Calculations on the reaction N-H* + RuO4 → N-RuO3(OH)* (with one of the surface's N pulled off it and onto the Ru in the product's settled form) on aminated monoclinic HfO2(001) surface with 3.8 NH2 and 3.8 OH groups per nm² (all in bridging sites) (A = 1.06 nm², P = 10 Pa) with transition-state theory on r2SCAN+rVV10 (remark: this method missed its lab check on sticking probabilities; includes a rearrangement of the surface; the slab has a lower form) yield an Arrhenius activation energy for reaction from the adsorbed state (250 °C) of 1.40 eV, a log10 of the frequency factor for reaction of the adsorbed molecule in s⁻¹ at 250 °C of 14.1, a log10(k/s⁻¹) from the adsorbed state at 250 °C of 0.6 and a log10 of the site-normalised forward rate (s⁻¹) at 250 °C, reverse step neglected of -4.3. With transition-state theory on HSE06-D3(BJ)//r2SCAN+rVV10, we obtain for the reaction Ru(dmbd)(CO)3 → RuC9H10O3* (in which the surface's O-H bond parts; Ru(dmbd)(CO)3 = tricarbonyl(2,3-dimethylbutadiene)ruthenium) on hydroxylated wurtzite ZnO(0001), with 5.6 bridging OH per nm² (1.08 nm² cell, gas at 10 Pa) (remark: r2SCAN+rVV10 missed its lab check on sticking probabilities; a lower, reacted state exists; the polar slab has an unscreened field) an Arrhenius activation energy for reaction from the adsorbed state (250 °C) of 0.62 eV, a log10(k/s⁻¹) from the adsorbed state at 250 °C of 5.8, a log10 kr (reverse reaction, kr in s⁻¹) at 250 °C of 3.2 and a log10 of the site-normalised forward rate (s⁻¹) at 250 °C, reverse step neglected of -0.6. With transition-state theory on r2SCAN+rVV10, we obtain for the reaction Si-H* + RuO4 → Si-(RuO4·H)* on Si(100)-(2×1), with one NH2 and one H on each dimer, and every NH2 on the same side of the row (1.18 nm² cell, gas at 10 Pa) (remark: this method missed its lab check on sticking probabilities; a lower path may exist; a lower, reacted state exists; an electron probably moves on adsorption) an Arrhenius activation energy for reaction from the adsorbed state (250 °C) of 0.11 eV, a log10 of the frequency factor for reaction of the adsorbed molecule in s⁻¹ at 250 °C of 12.0 and a log10(k/s⁻¹) from the adsorbed state at 250 °C of 11.0. With transition-state theory on rev-vdW-DF2//r2SCAN+rVV10, we obtain for the reaction O-H* + MoCl5 → O-MoCl4* + HCl at a full inhibitor layer of benzoic acid (bound by PhCOOH + OH* → C7H5O2* + H2O; 3.4 per nm²), less one molecule per cell, on amorphous SiO2 with 4.1×10¹⁴ OH/cm² (A = 1.45 nm², P = 10 Pa) (remark: not checked against measurements; one patch of a glass that a learned potential made; the slab has a lower form; with estimated vibrations) an Arrhenius activation energy for reaction from the adsorbed state (400 °C) of 1.67 eV, a log10(k/s⁻¹) from the adsorbed state at 400 °C of 0.7, a log10 kr (reverse reaction, kr in s⁻¹) at 400 °C of 8.4 and a log10 of the reaction probability per surface collision at 400 °C of -9.2.